DFT results

Task: estimate the r²SCAN+rVV10 result for Ba5In4Te4Se7 (Imm2).
Answer: elastic modulus c11 71.4 GPa, elastic modulus c12 25.8 GPa, elastic modulus c13 22.0 GPa, elastic modulus c22 48.5 GPa, elastic modulus c23 22.0 GPa and elastic modulus c33 46.4 GPa

Task: estimate the r²SCAN result for Nb2V5W4 (P-1).
Answer: elastic modulus c11 317 GPa, elastic modulus c12 189 GPa, elastic modulus c13 190 GPa, elastic modulus c22 300 GPa, elastic modulus c23 190 GPa and elastic modulus c33 303 GPa

Task: estimate the r²SCAN+U result for Zr11VO24 (P1).
Answer: elastic modulus c44 75.3 GPa, elastic modulus c55 103 GPa, elastic modulus c66 96.4 GPa, elastic modulus c14 8.2 GPa, elastic modulus c15 15.2 GPa and elastic modulus c16 -20.9 GPa

Task: estimate the r²SCAN+U result for zinc-blende cobalt(II) oxide.
Answer: elastic modulus c11 165 GPa, elastic modulus c12 133 GPa and elastic modulus c44 63.0 GPa

Q: What does r²SCAN+U+rVV10 give for Cs2NaVCl6 (Fm-3m)?
A: The elastic modulus c11 is 51.8 GPa, the elastic modulus c12 is 14.9 GPa and the elastic modulus c44 is 15.0 GPa.

Task: estimate the r²SCAN+rVV10 result for K2BeTe2 (Ibam).
Answer: elastic modulus c44 4.8 GPa, elastic modulus c55 11.2 GPa and elastic modulus c66 8.0 GPa

Task: estimate the r²SCAN result for Hf2Ni7 (C2/m).
Answer: elastic modulus c11 345 GPa, elastic modulus c12 162 GPa, elastic modulus c13 120 GPa, elastic modulus c22 333 GPa, elastic modulus c23 131 GPa and elastic modulus c33 363 GPa

Task: estimate the r²SCAN+rVV10 result for La6IrSe3S2 (C2/m).
Answer: elastic modulus c11 127 GPa, elastic modulus c12 40.2 GPa, elastic modulus c13 47.9 GPa, elastic modulus c22 127 GPa, elastic modulus c23 69.3 GPa and elastic modulus c33 113 GPa

Task: estimate the r²SCAN result for Ca3Ge2P4 (P21/c).
Answer: elastic modulus c46 6.3 GPa

Task: estimate the r²SCAN result for Pd3AuBi (P21/m).
Answer: elastic modulus c44 25.4 GPa, elastic modulus c55 25.5 GPa, elastic modulus c66 28.3 GPa, elastic modulus c15 -5.2 GPa, elastic modulus c25 3.4 GPa and elastic modulus c35 0.4 GPa

Task: estimate the r²SCAN result for Y6SnP2S3 (C2/m).
Answer: elastic modulus c44 79.9 GPa, elastic modulus c55 45.6 GPa, elastic modulus c66 43.6 GPa, elastic modulus c15 16.1 GPa, elastic modulus c25 -7.9 GPa and elastic modulus c35 -7.1 GPa

Q: What does r²SCAN give for Ti2Co (I4/mmm)?
A: The elastic modulus c11 is 264 GPa, the elastic modulus c12 is 64.7 GPa, the elastic modulus c13 is 93.1 GPa, the elastic modulus c33 is 217 GPa, the elastic modulus c44 is 84.7 GPa and the elastic modulus c66 is 64.6 GPa.

Q: What does r²SCAN give for Sr3AgGa2 (Cmmm)?
A: The elastic modulus c44 is 25.2 GPa, the elastic modulus c55 is 27.7 GPa and the elastic modulus c66 is 5.2 GPa.

Q: What does r²SCAN give for MnPt (P4/mmm)?
A: The elastic modulus c11 is 310 GPa, the elastic modulus c12 is 78.5 GPa, the elastic modulus c13 is 146 GPa, the elastic modulus c33 is 280 GPa, the elastic modulus c44 is 122 GPa and the elastic modulus c66 is 74.3 GPa.

Task: estimate the r²SCAN result for KLiTiO3 (Cmcm).
Answer: elastic modulus c44 28.1 GPa, elastic modulus c55 0.1 GPa and elastic modulus c66 27.8 GPa

Q: What does r²SCAN give for Sc2ZnGa (P4/mmm)?
A: The elastic modulus c11 is 117 GPa, the elastic modulus c12 is 67.3 GPa, the elastic modulus c13 is 67.1 GPa, the elastic modulus c33 is 121 GPa, the elastic modulus c44 is 82.0 GPa and the elastic modulus c66 is 78.5 GPa.

Task: estimate the r²SCAN result for Ba5Zn2(BO3)4F2 (C2/c).
Answer: elastic modulus c44 23.9 GPa, elastic modulus c55 33.3 GPa, elastic modulus c66 27.6 GPa, elastic modulus c15 9.3 GPa, elastic modulus c25 4.5 GPa and elastic modulus c35 2.2 GPa

Q: What does r²SCAN give for ScTa2Ru (Immm)?
A: The elastic modulus c44 is 85.6 GPa, the elastic modulus c55 is 92.4 GPa and the elastic modulus c66 is 69.8 GPa.

Task: estimate the r²SCAN+U result for Y2VO5 (C2/c).
Answer: elastic modulus c46 14.0 GPa

Task: estimate the r²SCAN result for Sr5Nb5O17 (Pnnm).
Answer: elastic modulus c44 67.8 GPa, elastic modulus c55 96.5 GPa and elastic modulus c66 38.4 GPa

Q: What does r²SCAN+rVV10 give for tin monosulfide (P-1)?
A: The elastic modulus c45 is -1.1 GPa, the elastic modulus c46 is 1.0 GPa and the elastic modulus c56 is 1.5 GPa.

Task: estimate the r²SCAN+rVV10 result for Ag2TeSeS2 (Cc).
Answer: elastic modulus c46 4.8 GPa

Q: What does r²SCAN give for Hf3Mn (Immm)?
A: The elastic modulus c11 is 253 GPa, the elastic modulus c12 is 73.3 GPa, the elastic modulus c13 is 78.9 GPa, the elastic modulus c22 is 233 GPa, the elastic modulus c23 is 77.6 GPa and the elastic modulus c33 is 236 GPa.

Q: What does r²SCAN+rVV10 give for C6H8Cu2Mo3N6O10 (P-1)?
A: The elastic modulus c11 is 45.1 GPa, the elastic modulus c12 is 17.3 GPa, the elastic modulus c13 is 28.6 GPa, the elastic modulus c22 is 45.7 GPa, the elastic modulus c23 is 25.9 GPa and the elastic modulus c33 is 60.1 GPa.

Q: What does r²SCAN give for Co2RhAl8 (Immm)?
A: The elastic modulus c44 is 106 GPa, the elastic modulus c55 is 82.4 GPa and the elastic modulus c66 is 104 GPa.

Task: estimate the r²SCAN result for YAgTe2O8 (I-4).
Answer: elastic modulus c16 16.0 GPa

Q: What does r²SCAN give for TiTa2NbC4 (P2/m)?
A: The elastic modulus c44 is 246 GPa, the elastic modulus c55 is 245 GPa, the elastic modulus c66 is 221 GPa, the elastic modulus c15 is -37.4 GPa, the elastic modulus c25 is 34.4 GPa and the elastic modulus c35 is -0.5 GPa.

Task: estimate the r²SCAN+rVV10 result for C12H6O2S2 (P21/c).
Answer: elastic modulus c46 -1.6 GPa

Q: What does r²SCAN give for Rb2Pd3US6 (Fmmm)?
A: The elastic modulus c11 is 62.1 GPa, the elastic modulus c12 is 13.2 GPa, the elastic modulus c13 is 39.4 GPa, the elastic modulus c22 is 33.9 GPa, the elastic modulus c23 is 14.9 GPa and the elastic modulus c33 is 60.1 GPa.

Task: estimate the r²SCAN+rVV10 result for C3H9Br2N (P21/c).
Answer: elastic modulus c46 0.5 GPa

Task: estimate the r²SCAN+rVV10 result for TiNb2Se6 (C2/m).
Answer: elastic modulus c46 17.8 GPa

Q: What does r²SCAN give for MoCrRh6 (P4/mmm)?
A: The elastic modulus c11 is 500 GPa, the elastic modulus c12 is 98.6 GPa, the elastic modulus c13 is 183 GPa, the elastic modulus c33 is 426 GPa, the elastic modulus c44 is 197 GPa and the elastic modulus c66 is 115 GPa.